First-principles data

According to r²SCAN, tetragonal Hf4RuRh3 in I4/mmm, tetragonal has a shear modulus of 51.1 GPa, a tensile modulus of 141 GPa, a Poisson's ratio σ of 0.38, a ρ of 13.6 g/cm3, a bulk modulus (K) of 192 GPa and an elastic anisotropy (universal index) of 0.29.
At the r²SCAN level, hexagonal ErZnAl in P63/mmc, hexagonal shows a shear modulus of 60.7 GPa, a tensile modulus of 145 GPa, a Poisson's ratio σ of 0.19, a ρ of 7.20 g/cm3, a bulk modulus (K) of 76.5 GPa and an elastic anisotropy (universal index) of 0.53.